r2SCAN+rVV10 run on strontium hydride chloride (space group P4/nmm, #129) finished: calculated E_g (direct) = 4.33 eV